First-principles data

LaY2Cu2Ga2 (space group R-3m) by r²SCAN → mean imaginary dielectric constant ε₂ due to interband transitions at wavelengths of 800 to 2500 nm 28
Mg₂Ir₂Sn (space group C2/c) by r²SCAN → mean imaginary dielectric constant ε₂ due to interband transitions at wavelengths of 800 to 2500 nm 31
BaAgAu₁₀ (space group Pmmm) by r²SCAN → mean imaginary dielectric constant ε₂ due to interband transitions at wavelengths of 800 to 2500 nm 32
MgIrP (space group Pnma) by r²SCAN → mean imaginary dielectric constant ε₂ due to interband transitions at wavelengths of 800 to 2500 nm 18
Ti₂AlN (space group P6₃/mmc) by r²SCAN → mean imaginary dielectric constant ε₂ due to interband transitions at wavelengths of 800 to 2500 nm 25
La₂Ir₂Te (space group P6₃/mmc) by r2SCAN+rVV10 → mean imaginary dielectric constant ε₂ due to interband transitions at wavelengths of 800 to 2500 nm 13
Zr₂TaC₃ (space group Pnma) by r²SCAN → mean imaginary dielectric constant ε₂ due to interband transitions at wavelengths of 800 to 2500 nm 8.9
PdCu₂ (space group I4/mmm) by r²SCAN → mean imaginary dielectric constant ε₂ due to interband transitions at wavelengths of 800 to 2500 nm 25
Y₆AgZn₅ (space group Cmmm) by r²SCAN → mean imaginary dielectric constant ε₂ due to interband transitions at wavelengths of 800 to 2500 nm 19
Ba₃Sn₂N₂ (space group P2₁/m) by r2SCAN+rVV10 → mean imaginary dielectric constant ε₂ due to interband transitions at wavelengths of 800 to 2500 nm 2.1
Bi3Te4 (space group R-3m) by r2SCAN+rVV10 → mean imaginary dielectric constant ε₂ due to interband transitions at wavelengths of 800 to 2500 nm 25
BaRh₂Ga (space group R3̄m) by r²SCAN → mean imaginary dielectric constant ε₂ due to interband transitions at wavelengths of 800 to 2500 nm 20
LaZn2P2 (space group P-3m1) by r²SCAN → mean imaginary dielectric constant ε₂ due to interband transitions at wavelengths of 800 to 2500 nm 6.8
Nb2NiTe6 (space group C2/m) by r2SCAN+rVV10 → mean imaginary dielectric constant ε₂ due to interband transitions at wavelengths of 800 to 2500 nm 14
NiSbAs (space group P2/m) by r²SCAN → mean imaginary dielectric constant ε₂ due to interband transitions at wavelengths of 800 to 2500 nm 29
La₃Ir₂Cu₃ (space group Cmcm) by r²SCAN → mean imaginary dielectric constant ε₂ due to interband transitions at wavelengths of 800 to 2500 nm 37
YSc2RhAl3Si2 (space group Amm2) by r²SCAN → mean imaginary dielectric constant ε₂ due to interband transitions at wavelengths of 800 to 2500 nm 18
LaNi₂SbAs (space group P4/nmm) by r²SCAN → mean imaginary dielectric constant ε₂ due to interband transitions at wavelengths of 800 to 2500 nm 33
Sc₂NbC₂ (space group R3̄m) by r²SCAN → mean imaginary dielectric constant ε₂ due to interband transitions at wavelengths of 800 to 2500 nm 18
CaPt₅Si₃ (space group Cmcm) by r²SCAN → mean imaginary dielectric constant ε₂ due to interband transitions at wavelengths of 800 to 2500 nm 29
Sc2ZrRu3 (space group P-3m1) by r²SCAN → mean imaginary dielectric constant ε₂ due to interband transitions at wavelengths of 800 to 2500 nm 15
Nb₅MoRu₂ (space group I4/mmm) by r²SCAN → mean imaginary dielectric constant ε₂ due to interband transitions at wavelengths of 800 to 2500 nm 54
ZrNiRhIr (space group Pmmm) by r²SCAN → mean imaginary dielectric constant ε₂ due to interband transitions at wavelengths of 800 to 2500 nm 36
YRh₂P₂ (space group P4/nmm) by r²SCAN → mean imaginary dielectric constant ε₂ due to interband transitions at wavelengths of 800 to 2500 nm 23